First-principles data

CuAgZnSiTe4 (I-4, no. 82) was studied in PBEsol, where its transverse speed of sound in a polycrystal equals 1.900 km/s and its elastic Debye temperature equals 210.2 K.

Within PBEsol, InGaB2P4 (Amm2) is found to have a transverse speed of sound in a polycrystal of 3.977 km/s and an elastic Debye temperature of 515.7 K.

Within LC-ωPBE, Ba2CuAgO8 (P1, no. 1) is found to have a transverse speed of sound in a polycrystal of 1.993 km/s and an elastic Debye temperature of 270.9 K.

Within PET-OMat-S (machine-learned potential), Y2Ni8SnGe (Immm, no. 71) is found to have a transverse speed of sound in a polycrystal of 2.770 km/s and an elastic Debye temperature of 376.8 K.

Within PBE0, MgYInSiO6 (R3) is found to have a transverse speed of sound in a polycrystal of 3.981 km/s and an elastic Debye temperature of 605.4 K.

Within PBEsol, BeCu2GeTe2Se2 (C2, no. 5) is found to have a transverse speed of sound in a polycrystal of 2.314 km/s and an elastic Debye temperature of 272.9 K.

Sn4TeSeS6 (R3m, no. 160) was studied in optPBE-vdW, where its transverse speed of sound in a polycrystal equals 2.170 km/s and its elastic Debye temperature equals 241.5 K.

Within PBEsol, YSc2In2N5 (C2/m, no. 12) is found to have a transverse speed of sound in a polycrystal of 4.122 km/s and an elastic Debye temperature of 589.4 K.

Au3VS2Te2 (Cmm2, no. 35) was studied in PBEsol, where its transverse speed of sound in a polycrystal equals 1.519 km/s and its elastic Debye temperature equals 169.9 K.

Ca2Mg4PdPt3 (Amm2, no. 38) was studied in PET-OMat-S (machine-learned potential), where its transverse speed of sound in a polycrystal equals 1.827 km/s and its elastic Debye temperature equals 221.4 K.

Within PET-MAD-S 1.6 (machine-learned potential), Li2InAlSe2S2 (C2) is found to have a transverse speed of sound in a polycrystal of 2.460 km/s and an elastic Debye temperature of 288.6 K.

Sc2NiP (Amm2) was studied in HSE06, where its transverse speed of sound in a polycrystal equals 4.084 km/s and its elastic Debye temperature equals 527.6 K.